First-principles data

w-aluminum nitride, C-for-N substitution, charge +2, spin 1/2, about Cs symmetry, nucleus: Al with 4 N at 1.86 to 2.01 Å, 3.02 Å from the atom with the most spin, mean of 2 alike
functional: r2SCAN on HSE06 geometries
remark: this charge is never the stable one; the ground state is unsure; the isotropic part lacks core polarization
²⁷Al isotropic hyperfine coupling constant: 25.6 MHz
²⁷Al anisotropic hyperfine constant b (A∥ = a + 2b): 3.15 MHz